[DFT (PBEsol)] ordered In0.25Ga0.75P (R3m, no. 160): lowest q = 0 optical phonon frequency ν_opt (minus sign if imaginary) = 50.96 1/cm, direction-averaged lattice contribution to the thermal conductivity at 300 K = 38.74 W/mK, phonon thermal conductivity perpendicular to the c-axis at 300 K = 43.24 W/mK, lattice thermal conductivity parallel to c (300 K) = 29.75 W/mK, isotopically pure lattice thermal conductivity κ_pure at 300 K, averaged over x, y and z = 40.69 W/mK
[DFT (PBEsol)] TlNbO4 (P2/c, no. 13): lowest q = 0 optical phonon frequency ν_opt (minus sign if imaginary) = 81.79 1/cm, average high-frequency dielectric constant = 6.573, isotropically averaged refractive index n(λ → ∞) = 2.564